{"compound": "Na2TlInF6", "space_group": "R3", "system": "+1.5% shear strain between [0001] and [11-20]", "method": "DFT (PBEsol)", "static dielectric constant": 8.2}
{"compound": "MgZn5S4Se2", "space_group": "P3m1, No. 156", "system": "biaxial ε∥ = +2%, (0001) plane", "method": "DFT (r2SCAN)", "static dielectric constant": 8.9}
{"compound": "MgCdZnS3", "space_group": "P3m1", "method": "DFT (PBEsol)", "static dielectric constant": 8.5}
{"compound": "BiInS3", "space_group": "P21/m, No. 11", "system": "+1.6% biaxial strain in (010), no Poisson relaxation", "method": "DFT (PBEsol)", "static dielectric constant": 37.4}